La4IrAsTe2 [P2/m], 193Ir Mössbauer resonance; r²SCAN+rVV10; Ir isomer shift δ (vs. Ir metal) 3.54 mm/s
Y2Ni4IrGa3 [P-4m2], 193Ir Mössbauer resonance; r²SCAN; Ir isomer shift δ (vs. Ir metal) 0.93 mm/s
FeIr4Zn2Ge [P4/mmm], 193Ir Mössbauer resonance; r²SCAN; Ir isomer shift δ (vs. Ir metal) -1.00 mm/s
Hf3IrAl3Ge2 [P-62m], 193Ir Mössbauer resonance; r²SCAN; Ir isomer shift δ (vs. Ir metal) 1.42 mm/s
Sc3Rh2Ir [P-3m1], 193Ir Mössbauer resonance; r²SCAN; Ir isomer shift δ (vs. Ir metal) 1.48 mm/s
Sr2IrPdGa4 [Amm2], 193Ir Mössbauer resonance; r²SCAN; Ir isomer shift δ (vs. Ir metal) 0.62 mm/s
Co2Ir [C2/m], 193Ir Mössbauer spectrum; r²SCAN; Ir isomer shift δ (vs. Ir metal) 0.60 mm/s
NiIr2InB [P4/mmm], 193Ir Mössbauer spectrum; r²SCAN; Ir isomer shift δ (vs. Ir metal) -1.08 mm/s